Computed values

- MgMn2MoO6 [Pna21]: r²SCAN+U ΔEf -2.2 eV per atom
- SnMo3SiN5 [R-3m]: r²SCAN+rVV10 ΔEf -0.6 eV per atom
- TiSn3Sb5 [P-43n]: r²SCAN+rVV10 ΔEf -0.1 eV per atom
- NbAl2C3 [P-3m1]: r²SCAN+rVV10 ΔEf -0.3 eV per atom
- Ni7Mn23O40 [P-1]: r²SCAN+U ΔEf -1.9 eV per atom
- CaIn2TiO6 [Pnma]: r2SCAN meta-GGA ΔEf -2.5 eV per atom
- CrSnF7 [C2/c]: r²SCAN+U+rVV10 ΔEf -2.8 eV per atom
- BaNi2Cu2Au2ZnSn2 [P-6m2]: r2SCAN meta-GGA ΔEf -0.1 eV per atom
- LaAl3Te6 [P-1]: r²SCAN+rVV10 ΔEf -0.9 eV per atom
- Sr3WCr2MnCu2 [P-3m1]: r2SCAN meta-GGA ΔEf 0.1 eV per atom
- Au4MoO4 [P21/c]: r2SCAN meta-GGA ΔEf -0.9 eV per atom
- GaTiSbO6 [P21/c]: r²SCAN+rVV10 ΔEf -2.4 eV per atom
- CaY2NiO5 [P21/c]: r²SCAN+U ΔEf -3.1 eV per atom
- SrAu4S3 [Pnma]: r2SCAN meta-GGA ΔEf -0.7 eV per atom
- Na7Li4Cu3SnTe9 [C2221]: HSEsol ΔEf -0.8 eV per atom
- CuZnSn [F-43m]: r2SCAN meta-GGA ΔEf 0.0 eV per atom
- lutetium nickelate [Cmc21]: r2SCAN meta-GGA ΔEf -2.4 eV per atom
- Hf2TiN4 [C2/m]: r2SCAN meta-GGA ΔEf -1.8 eV per atom
- TiW2O7 [P-1]: HSE06+D3 ΔEf -2.3 eV per atom
- Fe3Zn3As4 [P-6m2]: r²SCAN+rVV10 ΔEf -0.1 eV per atom
- VO2 [P4/nmm]: r²SCAN+U ΔEf -2.3 eV per atom [lab value: VO2 (P21/c): formation enthalpy -2.49 eV/atom (298 K)]
- LuSbO4 [P2/c]: r2SCAN meta-GGA ΔEf -2.6 eV per atom
- cupric oxide [P42/mmc]: r²SCAN+U+rVV10 ΔEf -0.8 eV per atom [lab value: CuO (C2/c): formation enthalpy -157 kJ/mol (298 K)]
- Mn2O(PO4) [C2/c]: r²SCAN+U ΔEf -2.3 eV per atom